Computed values

formula  space group  method  remark  result
La3YSc4Sb4  #107  LDA  -  density of electronic states g(E) within roughly 0.4 eV on either side of the Fermi level 1.162 states/eV per atom
V2MnRu2Ir  #139  PBEsol  not the ground state  density of electronic states g(E) within roughly 0.4 eV on either side of the Fermi level 1.086 states/eV per atom; spin polarization near E_F 13.77 %; largest normal-mode wavenumber at the simulation cell's Brillouin-zone center 264.2 cm^-1; largest local magnetic moment (spin contribution) 3.553 μ_B